A surface Mo atom (bonded to O, H and 10 Mo; 1.2 Å below the adsorbate-free surface's top heavy atom; one of 2 alike) beside reacted SiH2(NEt2)2 (split into C8H21N2Si (on O) and H (on Mo)) on Mo(110) slab with a p(2×1) array of O adatoms in threefold-coordinated hollows (½ monolayer) (coverage 0.55 per nm²) was studied in PBEsol ΔSCF on r2SCAN+rVV10 geometries (remark: its lab check passed, but had no case like this; other products may be lower), where its Mo 3d5/2 binding energy (referenced to the Fermi level, calibrated to one measured line) equals 227.97 eV and its Mo 3d5/2 binding energy shift relative to the substrate peak equals 0.08 eV.